First-principles data

* NiNb2O6 (space group C2/m): DFT (r2SCAN) magnetization M 0.2 Bohr magnetons per atom
* intermetallic MnSnAl (space group P4_2/mmc, no. 131), using the MnGaAl cell parameters: HSE12s magnetization M 1.2 Bohr magnetons per atom
* MnMo3S8 (manganese molybdenum sulfide) (space group R-3m, no. 166): r²SCAN+rVV10 magnetization M 0.2 Bohr magnetons per atom
* L21 InMnPd2, +1.5% (001) biaxial strain: r²SCAN+SOC magnetization M 1.1 Bohr magnetons per atom
* Ba2NiN2 (barium nickel nitride) (space group Fmmm, no. 69): DFT (PBEsol) (remark: doubtful: it relaxed to a cell whose proportions differ from the given one's by over 8%) magnetization M 0.0 Bohr magnetons per atom
* intermetallic CoAl (space group P6/mmm, no. 191): hybrid DFT (HSE06) magnetization M 0.8 Bohr magnetons per atom
* Heusler Fe2MnSi: AM05 magnetization M 0.7 Bohr magnetons per atom [measured: saturation moment per atom 0.583 μB (L2_1)]
* LaMn2Ga2 (space group I4/mmm): PBEsol+SOC (remark: not the ground state) magnetization M 1.3 Bohr magnetons per atom
* Cu2MnSiSe4 (space group I-42m), -0.8% biaxial strain in the (001) plane: DFT (r2SCAN) magnetization M 0.6 Bohr magnetons per atom
* L12 MnNi3 (space group Pm-3m, no. 221): MVS magnetization M 1.4 Bohr magnetons per atom [measured: saturation moment per atom 1.1 μB (Cu3Au(L1_2) type, ordered, extrapolated to 0 K, highest reported value)]
* Mn2GaB6 (space group R-3m), on the lattice of Al2GaB6: DFT (PBEsol) magnetization M 0.6 Bohr magnetons per atom
* HfRePtSe6 (hafnium rhenium platinum selenide) (space group P3m1, no. 156): r²SCAN+rVV10 magnetization M 0.3 Bohr magnetons per atom
* CaMo2O4 (calcium molybdenum oxide) (space group I4_1/amd, no. 141), +3.6% [100] uniaxial strain, lateral dimensions fixed: AM05 magnetization M 0.0 Bohr magnetons per atom
* Ni4O8SiSn (space group F-43m, no. 216): AM05+SOC magnetization M 0.6 Bohr magnetons per atom
* CaRuO4 (calcium ruthenium oxide) (space group I4_1/a, no. 88), +0.5% (001) biaxial strain: r²SCAN0 magnetization M 0.0 Bohr magnetons per atom
* MnCoSi4 (manganese cobalt silicide) (space group P4/mmm, no. 123): DFT (PBEsol) magnetization M 0.0 Bohr magnetons per atom
* Cr2FeAl (space group Pmmm): AM05 magnetization M 0.0 Bohr magnetons per atom
* MgFe2O3 (magnesium iron oxide) (space group C2/m, no. 12), at 3 GPa: AM05 (remark: not the ground state) magnetization M 0.0 Bohr magnetons per atom
* BrSeV (space group P2_1/m, no. 11): HSE06+D3 magnetization M 0.7 Bohr magnetons per atom
* intermetallic VPt (space group Pm-3m, no. 221): hybrid DFT (HSE06) magnetization M 1.5 Bohr magnetons per atom
* intermetallic NiSn (space group P6_3/mmc, no. 194), using the AuSn cell parameters: LDA (VWN) magnetization M 0.0 Bohr magnetons per atom
* CuAu-I-type MnPt: hybrid DFT (HSE06) magnetization M 0.0 Bohr magnetons per atom
* AgCu2GaO4 (space group I-42m): MS1 magnetization M 0.2 Bohr magnetons per atom
* rhombohedral O3V2: BLYP magnetization M 0.8 Bohr magnetons per atom